Calculated properties

crystal	space group	case	functional	remark	calculated VBM–CBM gap [eV]
Sc₃AsSeS	Imm2	under biaxial strain of -1% in the (001) plane	DFT-HSE06	-	0.00
LiGe2P3	Imm2	-	DFT-PBEsol	doubtful: the gap is so narrow that the bands may be crossed or inverted	0.08
Tl₄Hg₂SeS	P2/m	-	DFT-PBEsol	-	0.00
Pb2Si5C	P3m1	on the lattice of Sn2Si5C	v2-sregTM	-	0.00
spinel Ga₂ZnO₄	Fd3̄m	under biaxial strain of +0.5% in the (001) plane	DFT (LDA)	-	2.49
Ta₃MoC₄ (tantalum molybdenum carbide)	R3̄m	-	HSE03	-	0.00
Al₂Te₂S₃	C2/m	-	HSE06+D3	-	1.28
Nb₃V₃Ge₂Si	P6̄2m	at 5 GPa	PBEsol+DMFT	-	0.00
intermetallic ZrTi₂MoZn₂	Cmmm	-3% axial strain in the [001] direction	DFT-HSE06	-	0.00
intermetallic Zr₄FeIr₃	I4/mmm	-	DFT-HSE06	-	0.00
Cd₃SSeTe	Imm2	-	optB88-vdW	-	0.42
In2TeSe	P63mc	-	SOGGA11-X	-	2.40